DFT results

[r²SCAN molecular dynamics] initially bare Si(100), with buckled dimers (p(2×2)), then modified (added Cl: 10.2 per nm²), recoil ejection of SiCl3 from the surface, kick along the outward normal to the group SiCl3 as a whole, which has 1 Si-Si bond to the surface and whose Si lies 1.03 Å below the highest atom, 1.18 nm² cell at 0 K, one trajectory after a recoil of 3.347 eV: SiCl3 displacement along the outward normal at t = 23.68 fs = 0.5 angstrom, SiCl3 displacement along the outward normal at t = 55.48 fs = 1.06 angstrom, SiCl3 displacement along the outward normal at t = 91.25 fs = 1.52 angstrom, SiCl3 displacement along the outward normal at t = 158.82 fs = 2.02 angstrom